First-principles data

Mn2SrSb2 in P-3m1, #164
functional: PET-OMat-S (machine-learned potential)
remark: not the ground state; doubtful: it relaxed to a cell whose proportions differ from the given one's by over 8%; without LO-TO splitting
highest phonon wavenumber at q = 0 (without LO–TO splitting): 190 cm-1

Al3GaSc2N6 in P3m1, #156
functional: DFT-PBEsol
remark: without LO-TO splitting
highest phonon wavenumber at q = 0 (without LO–TO splitting): 765 cm-1